First-principles data

| crystal | space group | method | remark | Ta8Pd–V8Pd mixing energy (I4/mmm endmembers as reference) [meV per atom] |
|---|---|---|---|---|
| Ta2V6Pd | Immm | vdW-DF2 | doubtful: it includes the strain energy of another functional's geometry | 12.57 |
| Ta4V4Pd | No. 8 | r2SCAN+SOC | doubtful: it includes the strain energy of another functional's geometry | 24.78 |